First-principles data

crystal & symmetry & case & functional & result \\
\hline
SrFeN$_2$ & Cmce & (100) biaxial strain, ε$_∥$ = +2.25%, ε$_⊥$ = 0 & DFT-PBEsol & computed VBM–CBM gap 0.00 eV \\
LiAgGaBO$_4$ & I$\bar{4}$ & - & SevenNet-l3i5 (machine-learned potential) & K$_0$ 115 GPa \\